First-principles data

Within r2SCAN with HSE06 band edges, Pt2Ga3 on AlSb(110) (remark: this method failed its lab check) is found to have a Schottky barrier to the conduction band of 1.09 eV and a Schottky barrier to the valence band of 0.48 eV.
Within DFT-r2SCAN, P in place of Si at the interface of NiSi2(001) on Si(001) (1.69×10¹⁴ per cm²) (remark: the Fermi level reaches a band edge; an idealized interface; this method failed its lab check) is found to have a ΦBn of -0.04 eV and a valence-band Schottky barrier of 0.82 eV.
the Co2Si (100) [Pnma]/CdSe (11-20) [P63mc] interface was studied in r2SCAN+rVV10 with HSE06 band edges (remark: this method failed a lab check: a barrier's change between two metals on one substrate), where its Schottky barrier to the conduction band equals -0.14 eV and its Schottky barrier to the valence band equals 1.59 eV.
Within r2SCAN with HSE06 band edges, the Ni3Si/c-BN (001) interface (remark: this method failed its lab check) is found to have a Schottky barrier to the conduction band of 3.44 eV and a Schottky barrier to the valence band of 2.34 eV.
Cu(001) on ZnF2(110) (rutile structure) was studied in r2SCAN+rVV10 with HSE06 band edges, where its Schottky barrier to the conduction band equals 1.40 eV.
Within r2SCAN+rVV10 with HSE06 band edges, the TiRu (100) [Pm-3m]/SiSe2 (010) [Ibam] interface (remark: this method failed a lab check: a barrier's change between two metals on one substrate) is found to have a Schottky barrier to the conduction band of 0.96 eV and a Schottky barrier to the valence band of 1.70 eV.
the Nb2AlC/Ge (110) interface was studied in r2SCAN with HSE06 band edges (remark: this method failed its lab check), where its Schottky barrier to the conduction band equals 0.40 eV and its Schottky barrier to the valence band equals 0.25 eV.
Within r2SCAN with hybrid band edges, amorphous Ta0.8Hf0.2O2.4 on 4H-SiC (remark: a learned potential made the glass; this method failed a lab check: barrier for electrons) is found to have an electron barrier height of 0.452 eV.
the HfSiS/1L InSe junction was studied in r2SCAN+rVV10 with HSE06 band edges (remark: this method failed a lab check: a barrier's change between two contacts, against spectra), where its Schottky barrier to the conduction band equals 0.647 eV and its Schottky barrier to the valence band equals 1.765 eV.
the NbSi2/β-Ga2O3 (001) interface was studied in r2SCAN with HSE06 band edges (remark: this method failed its lab check), where its Schottky barrier to the conduction band equals 0.53 eV and its Schottky barrier to the valence band equals 3.65 eV.
Within r2SCAN+rVV10 with HSE06 band edges, Ir (111) on SrO (110) is found to have a Schottky barrier to the conduction band of 2.30 eV.
Within r2SCAN+rVV10 with HSE06 band edges, Bi (0001) on YVO4 (110) is found to have a Schottky barrier to the conduction band of 0.39 eV.